DFT results

r2SCAN meta-GGA predicts that AsS4Sc5 (space group C2/m) has a volume of 18.2 Å³ per atom.